Calculated properties

According to DFT-PBE, GaBNP (P3m1) (biaxial ε_∥ = +2.4%, (0001) plane) has a direction-averaged hole mass m_h (harmonic mean) of 0.363 m0, a total energy per atom referenced to zero strain of 16.13 meV/atom and a mean in-plane stress σ_∥ (positive = tensile) of 8.463 GPa.
At the DFT (LDA) level, w-BN (P63mc) shows a direction-averaged hole mass m_h (harmonic mean) of 0.702 m0.
According to DFT-PBEsol, YAlN2 (P3m1) (biaxial ε_∥ = -1%, (0001) plane) has a direction-averaged hole mass m_h (harmonic mean) of 1.438 m0, a G_H of 40.82 GPa, a Hill Young's modulus E_H of 111.8 GPa, a C11 of 208.7 GPa and a C12 of 93.62 GPa.
According to DFT-r2SCAN, Cd2ZnSeTe2 (I-4m2) has a direction-averaged hole mass m_h (harmonic mean) of 0.218 m0.
In the lab, unstrained CdS (phase not stated) shows a hole mass of 0.8 m_e (weighted average). At the PBEsol+D3 level, cubic cadmium sulfide (F-43m) (biaxial ε_∥ = +2.4%, (001) plane) shows a direction-averaged hole mass m_h (harmonic mean) of 0.293 m0, a total energy per atom referenced to zero strain of 3.890 meV/atom and a mean in-plane stress σ_∥ (positive = tensile) of 1.035 GPa.
At the DFT-r2SCAN level, fluorite cadmium fluoride (Fm-3m) (under 9 GPa) shows a direction-averaged hole mass m_h (harmonic mean) of 2.875 m0.
At the WC level, BAl2P2As (P3m1) shows a direction-averaged hole mass m_h (harmonic mean) of 0.280 m0.
At the GLLB-SC level, 2H-aluminum phosphide shows a direction-averaged hole mass m_h (harmonic mean) of 0.513 m0.
At the PBE+D3(BJ) level, T2-MgAl2C2 (P-3m1) (biaxial ε_∥ = -1.6%, (11-20) plane) (remark: doubtful) shows a direction-averaged hole mass m_h (harmonic mean) of 0.627 m0.
At the DFT (LDA) level, CaCl2 (Fm-3m) shows a direction-averaged hole mass m_h (harmonic mean) of 0.838 m0, a G_H of 17.20 GPa, a Hill Young's modulus E_H of 46.31 GPa, a C11 of 106.1 GPa and a C12 of 22.01 GPa.
At the DFT-r2SCAN level, LiZnF3 (Pm-3m) (remark: doubtful) shows a direction-averaged hole mass m_h (harmonic mean) of 1.295 m0.
According to LAK, BeHgS2 (R3m) (under uniaxial strain of +2.4% in the [0001] direction) has a direction-averaged hole mass m_h (harmonic mean) of 0.433 m0, a total energy per atom referenced to zero strain of 5.029 meV/atom and a uniaxial stress (tension positive) of 3.359 GPa.